First-principles data

When Al2O3 (R-3c, No. 167) (corundum-type structure, in uniaxial strain normal to (11-20), lateral lattice held) is calculated with r²SCAN (remark: not checked against measurements; in r2SCAN an instability sets in before the peak), the uniaxial-strain ideal strength σ_ideal at the first Cauchy stress maximum is 42.7 GPa, the engineering strain corresponding to the ideal tensile strength is 15 % and the ratio of theoretical strength to longitudinal modulus is 0.084.

When Si (Fd-3m, No. 227) (in uniaxial strain normal to (100), lateral lattice held) is calculated with HSE06 on r2SCAN geometries (remark: not checked against measurements; a rough estimate, from a coarse k-mesh), the estimated ideal uniaxial strength with fixed lateral dimensions (stress at the r2SCAN peak strain) is 31.0 GPa.

We ran GGA-PBEsol on TiSi2 (Fddd, No. 70) (C54 structure, axes b < a < c, in uniaxial strain normal to (100), lateral lattice held) (remark: not checked against measurements) and found that its uniaxial-strain ideal strength σ_ideal at the first Cauchy stress maximum is 24.3 GPa and its engineering strain corresponding to the ideal tensile strength is 13.7 %.

When CoSi2 (Fm-3m, No. 225) (fluorite-type structure, in uniaxial strain normal to (111), lateral lattice held) is calculated with RPBE (remark: not checked against measurements; in r2SCAN an instability sets in before the peak), the uniaxial-strain ideal strength σ_ideal at the first Cauchy stress maximum is 31.4 GPa and the engineering strain corresponding to the ideal tensile strength is 28.5 %.

When C (Fd-3m, No. 227) (in uniaxial strain normal to (100), lateral lattice held) is calculated with HSE06 on r2SCAN geometries (remark: not checked against measurements; in r2SCAN an instability sets in before the peak), the estimated ideal uniaxial strength with fixed lateral dimensions (stress at the r2SCAN peak strain) is 254.3 GPa.

We ran GGA-PBEsol on Ir (Fm-3m) (in uniaxial strain normal to (110), lateral lattice held) (remark: not checked against measurements; in r2SCAN an instability sets in before the peak) and found that its uniaxial-strain ideal strength σ_ideal at the first Cauchy stress maximum is 48.0 GPa and its engineering strain corresponding to the ideal tensile strength is 18 %.

We ran r²SCAN on Al (Fm-3m, No. 225) (in uniaxial strain normal to (110), lateral lattice held) (remark: not checked against measurements; the functionals may not fail in the same way; in r2SCAN an instability sets in before the peak) and found that its uniaxial-strain ideal strength σ_ideal at the first Cauchy stress maximum is 12.0 GPa, its engineering strain corresponding to the ideal tensile strength is 30 % and its ratio of theoretical strength to longitudinal modulus is 0.078.

When Cu (Fm-3m) (in uniaxial strain normal to (110), lateral lattice held) is calculated with RPBE (remark: not checked against measurements; in r2SCAN an instability sets in before the peak), the uniaxial-strain ideal strength σ_ideal at the first Cauchy stress maximum is 17.2 GPa and the engineering strain corresponding to the ideal tensile strength is 40.5 %.

We ran r²SCAN on Ge (Fd-3m, No. 227) (in uniaxial strain normal to (110), lateral lattice held) (remark: not checked against measurements) and found that its uniaxial-strain ideal strength σ_ideal at the first Cauchy stress maximum is 15.5 GPa, its engineering strain corresponding to the ideal tensile strength is 24 % and its ratio of theoretical strength to longitudinal modulus is 0.103.

We ran GGA-PBEsol on Mo (Im-3m, No. 229) (in uniaxial strain normal to (110), lateral lattice held) (remark: not checked against measurements; in r2SCAN an instability sets in before the peak) and found that its uniaxial-strain ideal strength σ_ideal at the first Cauchy stress maximum is 46.8 GPa and its engineering strain corresponding to the ideal tensile strength is 27 %.